Calculated properties

## cubic diamond (carbon), Mg_{C}–Si_{C} complex, -1 charge state, S = 1/2, symmetry close to Cs
PBEsol on HSE06 geometries results
net spin on all the C atoms: 0.96 electrons
net spin on all the Mg atoms: 0.03 electrons
net spin on all the Si atoms: 0.02 electrons

## monoclinic hafnium(IV) oxide [P21/c], Mg_{Hf}–Nb_{Hf} complex, charge -2, spin 1/2, about C1 symmetry, nucleus: O with 1 Nb at 1.92 Å, 1 Mg at 2.05 Å and 1 Hf at 2.08 Å, 1.92 Å from the atom with the most spin
DD-PBE0 on HSE06 geometries results
isotropic ¹⁷O hyperfine coupling a: 3.31 MHz
axial ¹⁷O hyperfine coupling b (A∥ = a + 2b): -6.00 MHz
quadrupole coupling eQVzz/h of ¹⁷O: 2.02 MHz
net spin on the atom (in its Voronoi cell): 0.031 electrons

## monoclinic zirconium(IV) oxide [P21/c], Ca_{Zr}–Ta_{Zr} complex, charge -2, spin 1/2, about C1 symmetry, nucleus: Zr with 7 O at 1.98 to 2.34 Å, 3.9 Å from the atom with the most spin
DD-PBE0 on HSE06 geometries results
remark: hardly checked against measurements for such a metal; the isotropic part is numerically unsure by about 3 MHz; the isotropic part lacks core polarization
isotropic ⁹¹Zr hyperfine coupling a: 7.11 MHz

## amorphous oxide of In and Ga in the atomic ratio 1:5, Ga atom (bonded to 4 O at 1.81 to 1.89 Å) (the lower in coupling of 2 such), pristine, quenched model 4
r2SCAN with semicore states results
remark: such values missed their lab check; a learned potential made the glass
quadrupole coupling C_Q of ⁷¹Ga: 19.2 MHz